Calculations on FeTi3Co4 (Im-3m, No. 229) (in the Co4Mn3Fe lattice) with GGA-PBEsol (remark: without LO-TO splitting) yield a top optical phonon of 361 cm⁻¹.